Calculated properties

* scission of surface-bound HCOOH into surface-bound HCO and OH on Mo(321) predosed with Br to 6.3 atoms/nm², 1.11 nm² of surface per periodic cell: rev-vdW-DF2 (remark: this method missed its lab check on clean surfaces' barriers; any barrier to entering the layer is left out) transition-state energy referenced to the vapor-phase reactant -0.67 eV